| Compound | Functional | Remark | n-type Schottky barrier height [eV] | p-type Schottky barrier height [eV] |
|---|---|---|---|---|
| Zr5Si3 contact on GaAs(001) | r2SCAN with HSE06 band edges | this method failed a lab check: a barrier's change between two contacts on one III–V crystal; this method failed a lab check: a barrier's change between two nitrides or other such compounds on Si or Ge | 0.491 | 0.734 |